First-principles data

Within rev-vdW-DF2//r²SCAN+rVV10, MoOCl4 on α-cristobalite SiO2(101) with 4.9 single silanols per nm² (coverage 0.61 per nm², intact) (remark: the same calculation in r2SCAN+rVV10 missed its lab check) is found to have an adsorption energy (negative if bound) of -0.76 eV.